polar orthorhombic (Pca21) Hf0.5Zr0.5O2 with Dy on 18.8% of the cation sites and compensating vacancies on 4.69% of the O sites (stress-free, one quasi-random Hf13Zr13Dy6O61 cell) was studied in HSE06 hybrid DFT (remark: not checked against measurements; the polar phase is strongly distorted; a more distorted form of the stress-free polar phase is lower; 4f levels left out), where its computed Eg (counting any defect levels) equals 5.4 eV.
Within DD-PBE0 on HSE06 geometries, the carbon interstitial in β-silicon nitride in P6_3/m (charge 0, spin 1, about Cs symmetry, nucleus: N with 1 C at 1.40 Å, part of the defect and with the most spin) is found to have an a_iso(¹⁴N) of 17.3 MHz, an axial part b of the ¹⁴N hyperfine interaction (A∥ = a_iso + 2b) of -20.4 MHz, an e²Qq/h (¹⁴N) of -1.82 MHz and a spin-up minus spin-down electron count in the atom's Voronoi cell of 1.505 electrons.
o-ZrO2 (Pca2₁, polar) (stress-free, single domain, axis 1 the long one and 3 along the polarization as counted from fluorite) was studied in r²SCAN+rVV10 (remark: not checked against measurements), where its elastic stiffness C44 equals 88 GPa, its elastic stiffness C55 equals 91 GPa and its elastic stiffness C66 equals 127 GPa.
The reaction Si2H6(g) → SiH3* + SiH3* (dissociative adsorption) at two bonded surface atoms (bare Ge and bare Ge) on H-terminated Ge(110) except at the reaction site (1.36 nm² cell) was studied in rev-vdW-DF2//r²SCAN+rVV10 (remark: r2SCAN+rVV10 missed its lab check on barriers), where its activation barrier from the adsorbed state equals 0.92 eV, its apparent barrier referenced to separated reactants equals 0.58 eV, its energy barrier of the reverse step equals 2.15 eV and its ΔE‡_overall, largest rise from any state to a subsequent one equals 0.92 eV.
CH2CCHC(CH2)O on a NiSi(010) surface terminated by both Ni and Si atoms (indexed with b < a < c) was studied in r²SCAN+rVV10//rev-vdW-DF2 (remark: the same calculation in rev-vdW-DF2 missed its lab check), where its formation energy relative to CH4(g), H2O(g) and H2(g) equals 4.31 eV.
Interstitial Y in diamond cubic Si in Fd-3m (in its lowest form at each charge) was studied in DD-r²SCAN (remark: the spin is unsure), where its relaxation volume of the defect with charge +1, electron chemical potential at the VBM equals 23.6 Å3, its ΔV_rel (q = +1, EF = EC) equals 20.9 Å3, its gradient of formation energy against tensile biaxial strain, (001) plane, charge +1, p-type limit (EF at VBM) equals -185 meV/%, its strain derivative of the defect formation energy for uniaxial stress along [110] (tensile strain positive), charge state +1, EF at the VBM, minimum over defect orientations equals -96 meV/% and its strain coefficient of the formation energy (tension positive) for uniaxial loading along [110] with free lateral relaxation, most positive over orientations, charge +1, Fermi level at EV equals -77 meV/%.
Within B2GP-PLYP-D3(BJ)//ωB97X-D3(BJ), the gas-phase dissociation AlH2(OSiMe3) → AlH2 + OSiMe3 (remark: not checked against measurements) is found to have a bond strength (BDE, 0 K) of 5.86 eV.
iPrOH adsorbed on bare α-MoO3(010) (coverage 0.77 per nm², intact) was studied in r²SCAN+rVV10, where its r_min(H···O), hydrogen bond O–H···O with adsorbate as H donor equals 2.17 angstrom and its largest C-O bond length change, adsorbed minus free molecule equals 0.010 angstrom.
the elementary step SiH2I2* + * → SiHI2* + H* on CoSi2(111) with Si termination was studied in optB88-vdW//rev-vdW-DF2 (remark: not checked against measurements), where its ΔE of reaction with adsorbates at infinite separation equals -1.00 eV.
the gas-phase dissociative electron attachment e⁻ + GaH3(NHMe2) → GaH2(NHMe2)⁻ (as loosely held pieces) + H was studied in CCSD(T)//ωB97X-D3(BJ) (remark: not checked against measurements), where its thermochemical threshold at 0 K equals 3.01 eV.
Within ωB97M-V//ωB97X-D3(BJ), the gas-phase dissociative ionization e⁻ + c-C4H6F2 → C4H5F2⁺ (SMILES FC1(F)[CH]CC1) (rearranged) + H + 2 e⁻ (parent molecule: 1,1-difluorocyclobutane) is found to have a thermochemical threshold at 0 K of 11.34 eV.
gaseous GeH2(NHMe2) was studied in PBE0-D3(BJ), where its interatomic distance between the central germanium atom and the hydrogen atom of the ligand equals 1.596 angstrom, its interatomic distance between the central germanium atom and the nitrogen atom of the ligand equals 2.140 angstrom, its IAO atomic charge at the Ge centre equals -0.03 e and its q(Ge) of the central atom from Bader analysis equals 0.74 e.
One impact of a neutral 36 eV Ar atom on graphite (0001) (incident along the normal, on a line that passes 0.08 Å from C at the top and 1.36 Å from C at the top, slab at 0 K) was studied in r²SCAN molecular dynamics (remark: one trajectory, not a mean), where its Ar projectile depth at deepest penetration (from the topmost host atom, positive downward) equals -0.38 angstrom, its distance of closest approach between the projectile and any C atom equals 1.37 angstrom and its maximum recoil energy of any C target atom equals 7.64 eV.
The reaction [C4H7O]* + Mo(PhEt)2 → [C4H7O]Mo(PhEt)* + PhEt (Mo(PhEt)2 = bis(ethylbenzene)molybdenum) at a full inhibitor layer of butanal (bound by butanal → C4H7O* + ½ H2; 5.9 per nm²) on clean Mo(110) (1.54 nm² cell, gas at 10 Pa) was studied in transition-state theory on r²SCAN+rVV10 (remark: not checked against measurements; a higher saddle may lie on the way; a product has no bond to the surface, and might desorb; from a constrained structure, not a true saddle; the separated products may be too high; the true top may be higher; with estimated vibrations), where its log10 of the net rate per site in s⁻¹ at 150 °C, ignoring competing reactions equals -33.9, its log10 of the net rate per site in s⁻¹ at 250 °C, ignoring competing reactions equals -27.9 and its log10 of the net rate per site in s⁻¹ at 350 °C, ignoring competing reactions equals -23.7.
Within r²SCAN-D4//ωB97X-D3(BJ), the gas-phase dissociative ionization e⁻ + GaMe(OSiH3) → GaMe + SiH3O⁺ (rearranged) + 2 e⁻ (remark: not checked against measurements) is found to have a thermochemical threshold at 0 K of 9.60 eV.
Within transition-state theory with Eckart tunneling on ωB97M-V//ωB97X-D3(BJ), the gas-phase reaction HfCp2Cl2 + SiH3OSiOSiH3 → Hf(SiCl(OSiH3)2)Cp2Cl (second reactant: a molecular model of a twofold Si, which is a silylene; surface modeled: silica) (remark: not checked against measurements; overstated, as the saddle lies below the reactants) is found to have a common logarithm of the high-pressure limiting rate coefficient in cm³ molecule⁻¹ s⁻¹ at 100 °C of -14.0, a common logarithm of the high-pressure limiting rate coefficient in cm³ molecule⁻¹ s⁻¹ at 200 °C of -14.5, a common logarithm of the high-pressure limiting rate coefficient in cm³ molecule⁻¹ s⁻¹ at 300 °C of -14.8 and a common logarithm of the high-pressure limiting rate coefficient in cm³ molecule⁻¹ s⁻¹ at 400 °C of -15.0.
Os on Ga's site in InGaZnO4 in P2/m (Ga and Zn ordered in rows, charge +2, spin 1/2, about Cs symmetry, nucleus: Os with 5 O at 1.82 to 2.06 Å, part of the defect and with the most spin) was studied in DD-PBE0 on HSE06 geometries, where its spin-up minus spin-down electron count in the atom's Voronoi cell equals 0.680 electrons.
Within transition-state theory on r²SCAN+rVV10, bis(ethylcyclopentadienyl)ruthenium adsorbed on a full inhibitor layer of ethanol (bound by EtOH → C2H5O* + ½ H2; 5.4 per nm²), less one molecule per cell, on clean Co(0001) (1.47 nm² cell, gas at 10 Pa) (remark: not checked against measurements; the reference layer relaxed to a lower form; with estimated vibrations) is found to have a log10 θeq of the intact molecule at 250 °C, neglecting reactions of -9.4.
Within ωB97X-D3(BJ), gaseous MoCl(PMe3)⁻ (quintet, anion of: chloro(trimethylphosphine)molybdenum) is found to have an internuclear separation R(Mo–Cl) of 2.387 angstrom, an internuclear separation R(Mo–P) of 2.412 angstrom and a θ(Cl–Mo–P) of 180 °.
A Ga atom (bonded to 5 O at 1.85 to 2.10 Å) in amorphous multicomponent oxide with In, Ga and Zn cations in a mole ratio of 1:3:2 (defect-free, quenched sample 4) was studied in LAK on r²SCAN geometries (remark: such values missed their lab check; a learned potential made the glass), where its ⁷¹Ga quadrupole coupling constant (C_Q) equals -17.1 MHz.
the product-side complex on the gas-phase ligand-exchange pathway from Rh(CH2CHCH2)3 + AlI3 to Rh(CH2CHCH2)2I + Al(CH2CHCH2)I2 (singlet) was studied in ωB97M-V//ωB97X-D3(BJ) (remark: not checked against measurements), where its enthalpy minus the summed enthalpies of the isolated reactants, all at 298 K equals -112.1 kJ/mol.
the gas-phase reaction SnMe(NMe2)3 + H2O → Sn(NMe2)3(OH) + CH4 was studied in ωB97M(2)//PBE0-D3(BJ) (remark: not checked against measurements), where its enthalpy of reaction at 298 K equals -46.2 kJ/mol.
Within harmonic transition-state theory on RPBE//rev-vdW-DF2, the reaction Ta(N(CH3)2)(NH)* → Ta(HN(CH3)2)N* on N-terminated ε-TaN(10-11) is found to have a 200 °C forward rate constant, log10(k/s⁻¹) of -0.1, a 300 °C forward rate constant, log10(k/s⁻¹) of 2.4, a 400 °C forward rate constant, log10(k/s⁻¹) of 4.1 and a log10(k_−1/s⁻¹), reverse step, T = 300 °C of 3.7.
the elementary step Al(CH3)2Br* + * → Al(CH3)2* + Br* on Al3Ti(110) with Al termination was studied in optB88-vdW//rev-vdW-DF2 (remark: the same calculation in rev-vdW-DF2 missed its lab check; only an estimate, as no saddle converged; the top lies below the separated reactants or products), where its energy of the activated complex relative to the reactant in the gas phase equals -1.21 eV.
Trimethylaluminium adsorbed on a full inhibitor layer of bis(dimethylamino)dimethylsilane (bound by SiMe2(NMe2)2 → SiC4H12N* + C2H6N*; 1.3 per nm²), less one molecule per cell, on clean W(110) (1.48 nm² cell, gas at 10 Pa) was studied in transition-state theory on optB88-vdW//r²SCAN+rVV10 (remark: not checked against measurements; with estimated vibrations), where its log10 θeq of the intact molecule at 250 °C, neglecting reactions equals 0.0.
SiCl3F* → SiCl2F* + Cl* on the Si-terminated C54-TiSi2(111) surface was studied in harmonic transition-state theory on rev-vdW-DF2 (remark: this method missed its lab check on barriers), where its 200 °C forward rate constant, log10(k/s⁻¹) equals 5.0, its 300 °C forward rate constant, log10(k/s⁻¹) equals 6.3, its 400 °C forward rate constant, log10(k/s⁻¹) equals 7.2, its base-10 logarithm of the per-site reverse rate constant in s⁻¹ at 300 °C and unit coverages equals 0.7 and its log10 of the reactive sticking probability at 300 °C equals -7.0.
Within r2SCAN meta-GGA, arsenic substituting for nitrogen complexed with arsenic substituting for nitrogen in gallium nitride (in its lowest form at each charge) (remark: not checked against measurements) is found to have a lowest diagonal component of the elastic dipole tensor in its principal axes, for charge state +1 and a Fermi level at the valence band edge (positive if it swells the crystal) of 33.0 eV, a middle eigenvalue of the elastic dipole tensor, charge state +1, EF at the valence band maximum (positive for lattice expansion) of 45.1 eV and a largest eigenvalue of the defect force-dipole tensor at charge +1, with the Fermi level at the valence band edge (positive when the defect expands the lattice) of 45.6 eV.
Within r2SCAN meta-GGA, a Zn atom (bonded to 4 O; 3.53 Å from the defect) at an O vacancy holding one H (charge -1; as H on metal; the missing O was bonded to 2 Ga and 1 Zn; nearest metals Ga at 1.7 Å, Ga at 1.9 Å, Zn at 2.4 Å, Ga at 2.6 Å and Ga at 3.7 Å) in amorphous multicomponent oxide with In, Ga and Zn cations in a mole ratio of 2:1:1 (remark: such values missed their lab check; a learned potential made the glass; the structure isn't a minimum in HSE06; metals trap two of the electrons, and in HSE06 such forms are almost never as stable as charge +1) is found to have a ⁶⁷Zn quadrupole coupling constant (C_Q) of 31.3 MHz and an electric-field-gradient (EFG) asymmetry η of 0.06.
Within r2SCAN meta-GGA, Na impurity in zirconium nitride in Fm-3m (rich limits set by the pure elements or spontaneous vacancies, ignoring other compounds) (remark: not checked against measurements) is found to have a Q_int (equilibrium, Zr-rich, from the most stable site) of 8.46 eV and a Q_int (equilibrium, N-rich, from the most stable site) of 10.67 eV.
rock-salt GaN doped with 41.7 at.% In (cation basis) (stress-free, one quasi-random Ga28In20N48 cell) was studied in r²SCAN+rVV10, where its mean atomic charge of Ga from Bader analysis equals 1.67 e, its mean atomic charge of In from Bader analysis equals 1.67 e and its mean atomic charge of N from Bader analysis equals -1.67 e.
Within ωB97M-V/SMD//B3LYP-D4 with no outer waters, aqueous [Ta(C2F3O2)(OH)4(H2O)] (distorted octahedral, singlet, ligand bound by 1 carboxyl O; ligand, in any protonation state: trifluoroacetate) is found to have an IAO partial charge of Ta of 2.00 e, an intrinsic atomic orbital charge on the trifluoroacetate ligand of -0.66 e, a mean partial charge per coordinated hydroxide in the intrinsic atomic orbital basis of -0.36 e, an OH2 ligand group charge from intrinsic atomic orbital analysis of 0.12 e and an IAO charge on the most positive H of 0.434 e.
Within B3LYP-D4/C-PCM, the second intermediate that forms as H3PO4 cleaves the Si–N bond of an aqueous Si(OH)2F-NHSiH3 cluster representing silicon nitride (3 further explicit waters, etchant at 1 mol/L, associative path; at this point: adduct) is found to have an interatomic distance r(Si-N) for the bond to the departing group of 1.953 angstrom.